Computed values

LAK predicts that InAlPAs [R3m] (remark: doubtful: it includes the strain energy of another functional's geometry) has a heat of formation of -0.50 eV/atom.

PET-OMat-S (machine-learned potential) predicts that LaNi2Ge2 [I4/mmm] has a heat of formation of -0.69 eV/atom.

PBE+rVV10L gives Ge5Si7 [Cm] (remark: doubtful: it includes the strain energy of another functional's geometry) a heat of formation of 0.02 eV/atom.

PBEsol gives Zr2Si (dizirconium silicide) [I4/mcm] a heat of formation of -0.85 eV/atom. In the lab, Zr2Si (I4/mcm) shows a formation enthalpy of -50 kcal/mol (CuAl2 type, 298 K).

r²SCAN gives Pb3Sn2S5 [C2/m] a heat of formation of -0.56 eV/atom.

SevenNet-l3i5 (machine-learned potential) predicts that NaBiO2 [C2/c] has a heat of formation of -1.38 eV/atom.

PBE gives PtSeTe [P3m1] (remark: doubtful: it includes the strain energy of another functional's geometry) a heat of formation of -0.31 eV/atom.

PBEsol gives Sn2Ge3Se2Te3 [Cm] a heat of formation of -0.20 eV/atom.

LAK predicts that TaNbW2Si8 [P-1] (remark: doubtful: it includes the strain energy of another functional's geometry) has a heat of formation of -0.26 eV/atom.

LAK predicts that HfSiTe4 [Cmc21] (remark: doubtful: it includes the strain energy of another functional's geometry) has a heat of formation of -0.38 eV/atom.

PBEsol gives In2AlAs3 [Pm] a heat of formation of -0.27 eV/atom.

LDA predicts that AgNbO3 [P4/mbm] has a heat of formation of -2.21 eV/atom.